DFT results

reaction Ru(hfac)* + O* → Ru* + CF3C(O)2CHC(CF3)O* on Ru(0001), hfac: hexafluoroacetylacetonate
functional: rev-vdW-DF2
remark: this method missed its lab check; the saddle is only one stage's, and another may be higher; a lower path, on which other bonds change too, may exist; the barrier may be far too high, as the path may not begin at the reactant's lowest pose; DFT didn't follow the whole path
activation barrier from the separately adsorbed reactants: 2.36 eV

surface step CCHCHCO* + O* → CCCHCO* + OH* on the (110) face of molybdenum
functional: r2SCAN+rVV10//rev-vdW-DF2
remark: the same calculation in rev-vdW-DF2 missed its lab check
activation barrier from the separately adsorbed reactants: 2.11 eV